Computed values

Within binary-encounter-Bethe (BEB) theory on G0W0 levels//ωB97X-D3(BJ), gaseous WF5(OEt) (name: ethoxopentafluorotungsten) (remark: not checked against measurements) is found to have a total electron-impact ionization cross section Q_ion(15 eV) of 0.317 Å², a total electron-impact ionization cross section Q_ion(20 eV) of 2.96 Å², a total electron-impact ionization cross section Q_ion(30 eV) of 8.23 Å², a total electron-impact ionization cross section Q_ion(50 eV) of 13.7 Å², a total electron-impact ionization cross section Q_ion(70 eV) of 15.8 Å² and a total electron-impact ionization cross section Q_ion(100 eV) of 16.6 Å².